At the r²SCAN level, α-aluminum fluoride(0001) (R-3c) (a half layer of F termination above Al, from the bulk band edges) shows a CBM depth below vacuum of 4.07 eV.
According to r²SCAN, a dilute Se solute in NbSiAs (P4/nmm) (remark: it replaces As; with a chemical potential of -0.63 eV for the replaced atom) has an enthalpy of solution from the pure element of -0.68 eV.